Within PBEsol, WTiO4 in I4_1md is found to have an average volume per atom of 10.8 Å³/atom.

platinum disulfide in P6_3mc (keeping the PbS2 lattice) was studied in r²SCAN+rVV10, where its calculated VBM–CBM gap equals 0.89 eV. In experiments on unstrained PtS2 (P-3m1), the band gap is 0.95 eV (layer-type structure).

Within HSE06, CoAl2 in Fm-3m is found to have an average volume per atom of 14.5 Å³/atom.

LuNi4Ga2Al in R-3m was studied in SevenNet-0 (machine-learned potential), where its incompressibility equals 112 GPa.

BaNb5O8 in P4/m was studied in r2SCAN, where its a-axis lattice constant equals 6.623 angstrom, its lattice parameter c equals 4.119 angstrom, its calculated density equals 6.709 g/cm3, its mean nearest-neighbour distance equals 2.131 angstrom, its shortest O–X distance (X in the first shell) equals 2.062 angstrom and its longest O bond length in the first coordination shell equals 2.160 angstrom.

Within HSE06, AuNiS2 in P2/c is found to have an average volume per atom of 17.0 Å³/atom.

V2CoAl in Immm was studied in r2SCAN, where its average volume per atom equals 12.3 Å³/atom.

Nb2Co3NiSi6 in R3m was studied in PBEsol, where its average volume per atom equals 13.7 Å³/atom.